Computed values

formula  space group  system  method  orientationally averaged effective hole mass (harmonic average) [m_0]
ZnCS3  R-3c  -  RPBE  0.885
RbLiSe  P4/nmm  on the lattice of RbLiS  LDA  0.736
CaZn2As2  P-3m1  at 2 GPa  PBE  0.151
spinel cadmium aluminum sulfide  -  -  r2SCAN  0.679